Simulation summary

1. rhombohedral HfIn2MgO6 (space group R3), -1.5% [11-20] uniaxial strain: hybrid DFT (HSE06) calculated band gap Eg 4.26 eV
2. SnGe2Si2 (space group R3m): DFT (r2SCAN) calculated band gap Eg 0.16 eV
3. GeBiTe3 (space group R-3), +1.5% uniaxial strain along [1-100]: rVV10 (remark: without LO-TO splitting) highest Γ-point phonon frequency 264 cm-1
4. rhombohedral IrBaF6 (space group R-3m), (11-20)-plane biaxial strain: -1.5%: v2-sregTM maximum local spin moment 0.731 μB
5. rhombohedral SnAu5 (space group R32), +1.5% [0001] uniaxial strain: CHGNet 0.3.0 (machine-learned potential) (remark: without LO-TO splitting) highest Γ-point phonon frequency 59 cm-1
6. KAlO2 (space group P63/mmc): DFT-PBEsol (remark: without LO-TO splitting) highest Γ-point phonon frequency 762 cm-1
7. TiWP (space group Pmmn): MS-B86bl density of states within about 0.2 eV of the Fermi energy 0.592 states/eV per atom
8. tetragonal GaIr2Mg (space group P4/mmm): AM05 density of states within about 0.2 eV of the Fermi energy 0.307 states/eV per atom, avg. Fermi velocity vF 8.023 10⁵ m/s